Formula & Space group & Case & Method & Remark & Result & expt. \\
\hline
a single Hf adatom on TiN(111), with a full layer of O in the places of the next N & - & - & r2SCAN+rVV10 & this method missed its lab check on metal adatoms; an idealized termination & adatom binding energy relative to the free atom (negative = bound) -6.502 eV & - \\
Al(CH₂CHCH₂)(CH₃)₂ on the Al-terminated (101̄1) surface of Ni₂Al₃ & - & - & rev-vdW-DF2 & this method missed its lab check & E_ads (negative if bound) -2.23 eV; formation energy (reference species: Al(s), CH₄(g), H₂(g)) 2.37 eV & - \\
β-Si₃N₄(0001) surface with 6.0 NH₂/nm² and 6.0 NH/nm² & - & reaction N-Zr(NMe2)3* + N2H4 → N-Zr(NMe2)2(NHNH2)* + HNMe2 (co-reactant's ligand exchange; following N-H* + Zr(NMe2)4 → N-Zr(NMe2)3* + HNMe2; the grafted Zr is bonded to one NH and one NH2 of the surface), in-plane supercell area of 1.50 nm² & HSE06-D3(BJ)//r2SCAN+rVV10 & not checked against measurements & ΔE_rxn (separated reactants → separated products) -0.15 eV; reaction energy from separated reactants to separated products at the most favorable site found -0.34 eV; pre-desorption reaction energy E_rxn (vs. separated reactants) -0.16 eV; ΔE_des (gaseous product) 0.01 eV & - \\
α-cristobalite SiO2(101) with 4.9 single silanols per nm² & - & reaction Sn-O-H* + ZnEt2 → Sn-O-ZnEt* + C2H6 (next cycle's ligand exchange; following O-H* + SnCl4 → O-SnCl3* + HCl and then O-SnCl3* + H2O → O-SnCl2(OH)* + HCl and then O-SnCl2(OH)* + H2O → O-SnCl(OH)2* + HCl and then O-SnCl(OH)2* + H2O → O-Sn(OH)3* + HCl; the grafted Sn is bonded to one O and one OH of the surface), 1.63 nm² cell & r2SCAN+rVV10 & this method missed its lab check on barriers; the starting surface has a lower form & E_a (from the adsorbed state) 0.68 eV; E_TS relative to the separated reactants -0.17 eV; back-reaction barrier from the surface-bound products 1.60 eV; overall activation energy (maximum energy increase from any state to any later state, including desorption) 0.68 eV & - \\
Si & Fd-3m & interstitial Pt at the Lomer edge dislocation, Burgers vector 1/2⟨110⟩, line along ⟨110⟩, glide plane (001), core structure: 5/7 ring, one defect per 15.4 Å of line & r²SCAN & this method missed its lab check; the crystal between the cell's cores is strongly sheared & E_b to the dislocation (q = 0, E_b > 0 attractive) 1.49 eV & - \\
In-Ga-O in the amorphous phase (In:Ga at. ratio 2:1) & - & Ga atom (bonded to 4 O; 3.86 Å from the defect) at an O vacancy holding two H (charge 0; as two H on metals; the missing O was bonded to 1 In and 2 Ga; nearest metals Ga at 1.9 Å, Ga at 2.0 Å, In at 2.5 Å, In at 3.1 Å and In at 3.3 Å) & HSE06 on r2SCAN geometries & such values missed their lab check; a learned potential made the glass & nuclear quadrupole coupling constant C_Q of ⁷¹Ga 30.6 MHz & - \\
the gas-phase ligand exchange MoBr4 + SiH(CH3)3 → MoHBr3 + SiBr(CH3)3 & - & - & PW6B95-D3(BJ)//ωB97X-D3(BJ) & not checked against measurements & H(products) − H(reactants) at 298 K 14.7 kJ mol⁻¹ & - \\
indium monophosphide (InP) & - & substitutional copper on the indium site (Cu_In), overall spin moment 2 μB when the defect charge is 0, 1 μB when it is -1 & r²SCAN & this method missed its lab check & E(0/−) - E_VBM 0.23 eV; E_CBM - E(0/−) 0.80 eV & InP (F-43m): defect level above the valence band = 0.06 eV (for Cu, acceptor) \\